First-principles data

Task: estimate the r2SCAN+U result for CoLi2O3 (C2/m, #12).
Answer: density 3.92 g/cm^3

Task: estimate the r2SCAN+rVV10 result for SnSr3Se4 (Fmm2, #42).
Answer: density 4.82 g/cm^3, energy above the convex hull of competing phases 15 meV per atom and cohesive energy E_c 4.41 eV per atom